First-principles data

copper (Cu) (Fm-3m), (311)-oriented surface, t_film = 9.7 Å by PBEsol => average nearest-neighbor distance 2.466 Å, z_max − z_min of the slab's atomic positions 8.420 Å, shortest nearest-neighbor distance 2.448 Å
CuPt-ordered In2PAs (R3m), (11-20) surface, 4.2 Å film by PBE => IP 5.23 eV